Computed values

According to r2SCAN+rVV10, Na3Ce3GeS8 [R-3m] has a shortest Ge–S distance of 2.69 angstrom, a shortest Ce–S distance of 2.75 angstrom and a shortest Na–S distance of 2.87 angstrom.
According to r2SCAN+U, PbFe3(CO3)4 [C2] has a shortest C–O distance of 1.28 angstrom, a shortest Fe–O distance of 2.04 angstrom and a shortest Pb–O distance of 2.50 angstrom.
At the DFT-r2SCAN level, Sn4SrK2 [C2/c, monoclinic] shows a shortest Sn–Sn distance of 2.91 angstrom, a shortest K–Sn distance of 3.45 angstrom and a shortest Sr–Sn distance of 3.62 angstrom.
According to r2SCAN+rVV10, Ca2PoI2 [P-3m1, trigonal] has a shortest Ca–I distance of 3.14 angstrom and a shortest Ca–Po distance of 3.24 angstrom.
At the DFT-r2SCAN level, BiPd9Hf2 [P4/mmm, tetragonal] shows a shortest Hf–Pd distance of 2.78 angstrom, a shortest Pd–Pd distance of 2.79 angstrom and a shortest Pd–Bi distance of 2.84 angstrom.
According to r2SCAN+U, NbMnO4 [Pm, monoclinic] has a shortest Nb–O distance of 1.85 angstrom and a shortest Mn–O distance of 1.91 angstrom.
According to DFT-r2SCAN, dirubidium trimolybdate (Rb2Mo3O10) [C2/c, monoclinic] has a shortest Mo–O distance of 1.71 angstrom and a shortest Rb–O distance of 2.90 angstrom.
According to DFT-r2SCAN, Ga3Zn4NiSr2 [P-4m2, tetragonal] has a shortest Ni–Zn distance of 2.49 angstrom, a shortest Zn–Ga distance of 2.49 angstrom and a shortest Sr–Ga distance of 3.30 angstrom.
At the r2SCAN+rVV10 level, C19H10BrCl3O [P-1, triclinic] shows a shortest C–H distance of 1.08 angstrom, a shortest C–O distance of 1.22 angstrom, a shortest C–C distance of 1.33 angstrom, a shortest C–Cl distance of 1.72 angstrom and a shortest C–Br distance of 1.90 angstrom.
At the DFT-r2SCAN level, Al7Cu2Ca3 [R-3m, rhombohedral] shows a shortest Cu–Al distance of 2.52 angstrom, a shortest Al–Al distance of 2.75 angstrom, a shortest Ca–Cu distance of 3.20 angstrom and a shortest Ca–Al distance of 3.26 angstrom.
According to DFT-r2SCAN, TiNb [P4/nmm] has a shortest Nb–Nb distance of 2.81 angstrom and a shortest Ti–Nb distance of 2.84 angstrom.
According to r2SCAN+U+rVV10, FeOF3 [P-1, triclinic] has a shortest O–O distance of 1.21 angstrom and a shortest Fe–F distance of 1.92 angstrom.
According to DFT-r2SCAN, YOHSe [P21/m, monoclinic] has a shortest O–H distance of 0.97 angstrom, a shortest Y–O distance of 2.34 angstrom and a shortest H–Se distance of 2.80 angstrom.
According to DFT-r2SCAN, Hf2PtZn [Amm2] has a shortest Pt–Zn distance of 2.70 angstrom, a shortest Hf–Pt distance of 2.77 angstrom and a shortest Hf–Zn distance of 2.77 angstrom.
At the DFT-r2SCAN level, AgAu4Ga2 [C2/m] shows a shortest Au–Ga distance of 2.57 angstrom and a shortest Ag–Au distance of 2.87 angstrom.
At the DFT-r2SCAN level, GaV2 [I4/mmm, tetragonal] shows a shortest V–V distance of 2.57 angstrom and a shortest V–Ga distance of 2.67 angstrom.
According to r2SCAN+rVV10, YAgKCl6 [C2, monoclinic] has a shortest Ag–Cl distance of 2.47 angstrom, a shortest Y–Cl distance of 2.56 angstrom and a shortest K–Cl distance of 3.07 angstrom.
At the r2SCAN+rVV10 level, Hf2Sb3Te [Cm, monoclinic] shows a shortest Sb–Sb distance of 2.87 angstrom, a shortest Hf–Sb distance of 2.96 angstrom and a shortest Hf–Te distance of 2.99 angstrom.
At the DFT-r2SCAN level, Ga2Y3Ca [Pmc21, orthorhombic] shows a shortest Y–Ga distance of 2.98 angstrom and a shortest Ca–Ga distance of 3.15 angstrom.
At the DFT-r2SCAN level, Ag2GeAsSe4 [P1] shows a shortest As–Se distance of 2.45 angstrom, a shortest Ge–Se distance of 2.49 angstrom and a shortest Ag–Se distance of 2.62 angstrom.
At the DFT-r2SCAN level, Ga5In2Mg4 [P2/m, monoclinic] shows a shortest Ga–Ga distance of 2.72 angstrom, a shortest Mg–Ga distance of 2.85 angstrom and a shortest In–Ga distance of 2.99 angstrom.
At the DFT-r2SCAN level, Au3Pd4YO12 [Im-3, cubic] shows a shortest Au–O distance of 2.03 angstrom, a shortest Pd–O distance of 2.07 angstrom and a shortest Y–O distance of 2.60 angstrom.
According to DFT-r2SCAN, PtZrP [P-6m2, hexagonal] has a shortest Pt–P distance of 2.31 angstrom and a shortest Zr–Pt distance of 2.95 angstrom.
At the r2SCAN+rVV10 level, Bi4Au3PdSr2 [P-4m2, tetragonal] shows a shortest Au–Bi distance of 2.73 angstrom, a shortest Pd–Bi distance of 2.81 angstrom and a shortest Sr–Pd distance of 3.61 angstrom.
At the r2SCAN+rVV10 level, CdSb-type zinc monoantimonide shows a shortest Zn–Zn distance of 2.60 angstrom and a shortest Zn–Sb distance of 2.62 angstrom.
According to DFT-r2SCAN, AuRhNiZr [Pmmm, orthorhombic] has a shortest Ni–Au distance of 2.71 angstrom and a shortest Zr–Rh distance of 2.71 angstrom.
According to DFT-r2SCAN, V5W4Rh [P4/mmm] has a shortest V–W distance of 2.62 angstrom and a shortest V–Rh distance of 2.65 angstrom.
According to r2SCAN+rVV10, cubic Rb2HgC4N4 has a shortest C–N distance of 1.16 angstrom, a shortest Hg–C distance of 2.19 angstrom and a shortest Rb–N distance of 3.01 angstrom.
According to DFT-r2SCAN, RbZn2Se2O7H [P-1, triclinic] has a shortest H–O distance of 0.97 angstrom, a shortest Se–O distance of 1.70 angstrom, a shortest Zn–O distance of 1.94 angstrom and a shortest Rb–O distance of 2.93 angstrom.
At the r2SCAN+rVV10 level, Sr2PtBr [P21/m] shows a shortest Pt–Pt distance of 2.89 angstrom, a shortest Sr–Pt distance of 3.04 angstrom and a shortest Sr–Br distance of 3.30 angstrom.
At the DFT-r2SCAN level, PdZnCs2F6 [Fm-3m, cubic] shows a shortest Zn–F distance of 2.07 angstrom, a shortest Pd–F distance of 2.23 angstrom and a shortest Cs–F distance of 3.04 angstrom.
At the DFT-r2SCAN level, Y4CON2 [I4/mmm, tetragonal] shows a shortest Y–C distance of 2.44 angstrom, a shortest Y–N distance of 2.46 angstrom and a shortest Y–O distance of 2.46 angstrom.